Calculated properties

formula  case  theory  remark  Zr 3d5/2 binding energy (referenced to the vacuum level of the adsorbate-free surface, calibrated to one measured line) [eV]
hydroxylated monoclinic ZrO₂ (-111) facet with 4.5 μ-OH groups per nm²  surface Zr atom (bonded to 6 O, and to O of the adsorbate; 1.3 Å below the adsorbate-free surface's top heavy atom) beside the adsorbed product of the step O-Zr(C5H5)(NMe2)2* + H2O → O-Zr(C5H5)(NMe2)(OH)* + HNMe2 (earlier: ZrCp(NMe2)3 binds at O-H and loses NMe2 as HNMe2), at a coverage of 0.75/nm²  HSE06 ΔSCF on r2SCAN+rVV10 geometries  its lab check passed, but had no case like this; its calibration, in a metal, may not carry over; the product may have lower forms; less sure for a transition metal in a compound  186.43